TlPbUCl6 (No. 163) was studied in r2SCAN+U, where its minimum U–Cl interatomic distance equals 2.78 Å, its minimum Pb–Cl interatomic distance equals 2.90 Å and its minimum Tl–Cl interatomic distance equals 3.23 Å.
Within r²SCAN, FeNi6Pt12 (No. 148) is found to have a minimum Ni–Pt interatomic distance of 2.61 Å and a minimum Fe–Pt interatomic distance of 2.72 Å.
Within r²SCAN, SrSc4Al5 (No. 123) is found to have a minimum Sc–Al interatomic distance of 2.91 Å and a minimum Sr–Al interatomic distance of 3.37 Å.
Within r2SCAN+rVV10, CaAgSn2Se4 (No. 10) is found to have a minimum Ca–Se interatomic distance of 2.89 Å, a minimum Ag–Se interatomic distance of 2.90 Å and a minimum Sn–Se interatomic distance of 2.92 Å.
FePt9Ga2 (P4/mmm) was studied in r²SCAN, where its minimum Fe–Pt interatomic distance equals 2.74 Å, its Pt–Pt nearest-neighbor distance equals 2.74 Å and its minimum Pt–Ga interatomic distance equals 2.76 Å.
Within r²SCAN, potassium tellurate (No. 70) is found to have a minimum Te–O interatomic distance of 1.82 Å and a minimum K–O interatomic distance of 2.67 Å.
Li3CeCl7 (No. 8) was studied in r2SCAN+rVV10, where its minimum Li–Cl interatomic distance equals 2.41 Å and its minimum Ce–Cl interatomic distance equals 2.64 Å.
Within r²SCAN, Li3Ce2HfS6 (No. 12) is found to have a minimum Li–S interatomic distance of 2.52 Å, a minimum Hf–S interatomic distance of 2.59 Å and a minimum Ce–S interatomic distance of 2.84 Å.
Within r2SCAN+rVV10, C9H8N3O5SV (No. 11) is found to have a minimum C–S interatomic distance of 1.71 Å.
LiIn2VCl6 (No. 166) was studied in r2SCAN+U, where its minimum V–Cl interatomic distance equals 2.39 Å, its minimum Li–Cl interatomic distance equals 2.54 Å and its minimum In–Cl interatomic distance equals 3.40 Å.
Rb2Na2TeS (P4mm) was studied in r2SCAN+rVV10, where its minimum Na–S interatomic distance equals 2.87 Å, its minimum Na–Te interatomic distance equals 3.07 Å, its minimum Rb–S interatomic distance equals 3.40 Å and its minimum Rb–Na interatomic distance equals 3.52 Å.
Within r2SCAN+U+rVV10, RaMnI4 (No. 141) is found to have a minimum Mn–I interatomic distance of 2.70 Å and a minimum Ra–I interatomic distance of 3.57 Å.
Pd2AgZn9 (P4/mmm) was studied in r²SCAN, where its minimum Pd–Zn interatomic distance equals 2.68 Å, its Zn–Zn nearest-neighbor distance equals 2.68 Å and its minimum Ag–Zn interatomic distance equals 2.74 Å.
Within r²SCAN, Zr2VAl (P4/mmm) is found to have a minimum Zr–V interatomic distance of 2.90 Å and a minimum Zr–Al interatomic distance of 2.95 Å.
BaMgAs2 (No. 42) was studied in r2SCAN+rVV10, where its As–As nearest-neighbor distance equals 2.47 Å, its minimum Mg–As interatomic distance equals 2.66 Å and its minimum Ba–As interatomic distance equals 3.33 Å.
Ni5In3Sn2 (No. 63) was studied in r²SCAN, where its minimum Ni–In interatomic distance equals 2.58 Å and its minimum Ni–Sn interatomic distance equals 2.58 Å.